rhombohedral cadmium tin oxide (CdSnO3) (space group R32)
functional: PBEsol
cell length a: 5.567 Å
c lattice constant: 14.39 Å
mass per unit volume: 7.199 g/cc
average nearest-neighbor distance ⟨dNN⟩: 2.110 Å
measured: CdSnO3 (perovskite type, Pnma): density = 7.615 g/cm³ (X-ray cell volume)

hexagonal Ge3Si3N8 (space group P-6), (0001) biaxial strain, ε = -2.25%
functional: PBEsol
cell length a: 7.686 Å
c lattice constant: 3.039 Å
mass per unit volume: 4.423 g/cc
average nearest-neighbor distance ⟨dNN⟩: 1.753 Å
smallest first-neighbour distance of germanium: 1.817 Å
maximum first-shell bond length around germanium: 1.846 Å

orthorhombic hafnium zirconium oxide (HfZrO4) (space group Cmmm), -1.6% strain applied along the [001] axis
functional: PBEsol
cell length a: 6.864 Å
lattice parameter b: 6.878 Å
c lattice constant: 3.169 Å
mass per unit volume: 7.408 g/cc
average nearest-neighbor distance ⟨dNN⟩: 2.076 Å
smallest first-neighbour distance of oxygen: 2.071 Å

YInGaN3 (space group C2/m), at 12 GPa
functional: PBEsol
cell length a: 13.89 Å
lattice parameter b: 3.250 Å
c lattice constant: 6.353 Å
mass per unit volume: 7.536 g/cc
average nearest-neighbor distance ⟨dNN⟩: 2.152 Å
smallest first-neighbour distance of nitrogen: 2.104 Å